Simulation summary

## Cu4C4N4SeS3 (space group R3m)
DFT-HSE06 results
directional harmonic mean hole mass ⟨1/m_h*⟩⁻¹: 0.645 m_0
CuCNS–CuCNSe mixing energy (R3m endmembers as reference): 1.410 meV per atom

## NaLiTe (space group P4/nmm)
DFT-PBEsol results
remark: doubtful
directional harmonic mean hole mass ⟨1/m_h*⟩⁻¹: 0.460 m_0

## Sn2Ge3SeTe4 (space group No. 160)
DFT (LDA) results
directional harmonic mean hole mass ⟨1/m_h*⟩⁻¹: 0.315 m_0

## Mg2AgInS4 (space group Cm)
AM05 results
remark: doubtful
directional harmonic mean hole mass ⟨1/m_h*⟩⁻¹: 0.917 m_0

## RbK2Ag3C6 (space group No. 12)
mBJ results
directional harmonic mean hole mass ⟨1/m_h*⟩⁻¹: 1.681 m_0

## Cd4HgTe5 (space group Cm)
WC results
directional harmonic mean hole mass ⟨1/m_h*⟩⁻¹: 0.085 m_0

## Sn4GeTe5 (space group No. 79)
DFT-PBEsol results
remark: doubtful: the gap is so narrow that the bands may be inverted
directional harmonic mean hole mass ⟨1/m_h*⟩⁻¹: 0.145 m_0

## AgAlSiTe4 (space group No. 82)
DFT-PBEsol results
directional harmonic mean hole mass ⟨1/m_h*⟩⁻¹: 0.247 m_0
polycrystalline shear modulus in the Voigt-Reuss-Hill approximation: 19.23 GPa
polycrystalline Young's modulus (Hill): 48.52 GPa
C11: 49.38 GPa
C12: 23.36 GPa
C13: 27.27 GPa

## Mg4ZnCdO6 (space group No. 5)
DFT-r2SCAN results
directional harmonic mean hole mass ⟨1/m_h*⟩⁻¹: 0.950 m_0

## TlCl2Br (space group No. 8)
r2SCAN+D3(BJ) results
remark: doubtful
directional harmonic mean hole mass ⟨1/m_h*⟩⁻¹: 2.995 m_0

## InVO4-V
DFT-r2SCAN results
directional harmonic mean hole mass ⟨1/m_h*⟩⁻¹: 1.230 m_0

## Rb2VCl3F (space group No. 71)
DFT-r2SCAN results
remark: not the ground state
directional harmonic mean hole mass ⟨1/m_h*⟩⁻¹: 2.614 m_0
largest on-site spin moment: 2.410 Bohr magnetons

## Ca2CdI6 (space group P-31m)
r2SCAN+rVV10 results
directional harmonic mean hole mass ⟨1/m_h*⟩⁻¹: 0.717 m_0

## BaAgSbSe3 (space group No. 11)
DFT-HSE06 results
remark: doubtful
directional harmonic mean hole mass ⟨1/m_h*⟩⁻¹: 0.922 m_0

## Ca3PBr2Cl (space group No. 123)
mBEEF results
directional harmonic mean hole mass ⟨1/m_h*⟩⁻¹: 0.554 m_0
Ca3PBr3–Ca3PCl3 mixing energy (Pm-3m endmembers as reference): 6.223 meV per atom

## Al3GaSb2As2 (space group Amm2)
DFT-PBEsol results
directional harmonic mean hole mass ⟨1/m_h*⟩⁻¹: 0.196 m_0
highest Gamma-point phonon wavenumber of the calculated cell: 360.4 cm^-1
Al2SbAs–Ga2SbAs mixing energy (Cmmm endmembers as reference): 4.360 meV per atom

## Sb2STe2 (space group R-3m), sheet, 2 layers
r2SCAN+rVV10 results
directional harmonic mean hole mass ⟨1/m_h*⟩⁻¹: 0.425 m_0

## Rb2NaIrBr6 (space group No. 164)
vdW-DF results
directional harmonic mean hole mass ⟨1/m_h*⟩⁻¹: 2.868 m_0

## Rb6TaNbSe6Te2 (space group No. 8)
mTASK results
directional harmonic mean hole mass ⟨1/m_h*⟩⁻¹: 1.794 m_0

## In4AlP3Sb2 (space group I-4m2)
r2SCAN+D3(BJ)-ATM results
directional harmonic mean hole mass ⟨1/m_h*⟩⁻¹: 0.150 m_0

## LaHS2 (space group No. 11)
DFT-PBEsol results
remark: doubtful
directional harmonic mean hole mass ⟨1/m_h*⟩⁻¹: 0.709 m_0

## HfPt2S3Se3 (space group No. 8), two-dimensional (2D) nanosheet, 2-layer stack
rVV10 results
directional harmonic mean hole mass ⟨1/m_h*⟩⁻¹: 0.251 m_0

## Hf3Pt2Se10 (space group No. 12)
GAM results
directional harmonic mean hole mass ⟨1/m_h*⟩⁻¹: 0.539 m_0

## NaAlI4 (space group No. 82)
PBEsol+D3(BJ) results
directional harmonic mean hole mass ⟨1/m_h*⟩⁻¹: 2.230 m_0

## HfSn2S4Se2 (space group C2/m), sheet, 1 layer
rVV10 results
directional harmonic mean hole mass ⟨1/m_h*⟩⁻¹: 0.228 m_0

## Ca2MgTeS2 (space group Immm)
optB88-vdW results
directional harmonic mean hole mass ⟨1/m_h*⟩⁻¹: 0.421 m_0
50th-percentile optical transition energy: 5.504 eV

## Fr2SnI4 (space group No. 139)
DFT-r2SCAN results
directional harmonic mean hole mass ⟨1/m_h*⟩⁻¹: 0.144 m_0

## MgCdTeSe (space group No. 9)
DFT-r2SCAN results
directional harmonic mean hole mass ⟨1/m_h*⟩⁻¹: 0.398 m_0
polycrystalline shear modulus in the Voigt-Reuss-Hill approximation: 15.04 GPa
polycrystalline Young's modulus (Hill): 40.50 GPa
MgCdSe2–MgCdTe2 mixing energy (I-42d endmembers as reference): 9.001 meV per atom
Poisson's ratio ν_H in the Hill approximation: 0.347
polycrystalline longitudinal elastic wave velocity v_l: 3.723 km/s

## Cd2Zn3Se2Te3 (space group No. 8)
DFT-PBEsol results
directional harmonic mean hole mass ⟨1/m_h*⟩⁻¹: 0.172 m_0
polycrystalline shear modulus in the Voigt-Reuss-Hill approximation: 20.38 GPa
polycrystalline Young's modulus (Hill): 53.95 GPa
Poisson's ratio ν_H in the Hill approximation: 0.324
polycrystalline longitudinal elastic wave velocity v_l: 3.695 km/s

## Cd2Sn2PAs3 (space group No. 5)
DFT-HSE06 results
directional harmonic mean hole mass ⟨1/m_h*⟩⁻¹: 0.087 m_0

## Re2SSe3 (space group No. 2)
MS0 results
remark: doubtful
directional harmonic mean hole mass ⟨1/m_h*⟩⁻¹: 1.161 m_0

## Cu2TeBr6 (space group R-3), sheet, 1 layer
r2SCAN+D3(BJ) results
directional harmonic mean hole mass ⟨1/m_h*⟩⁻¹: 1.066 m_0